Calculated properties

Crystal  Symmetry  System  Functional  Remark  Result
tetragonal HgNaRb2F6  #87  point defect Ba_{Rb}, 1 out of 6  PBEsol  -  DOS within ~0.4 eV of EF 0.466 states/eV per atom
Fe2Pt4Ni3  C2/m  neutral Fe vacancy, 36-atom cell, from the pure elements  HSE06  doubtful: it includes the strain energy of another functional's geometry  energy of formation 1.84 eV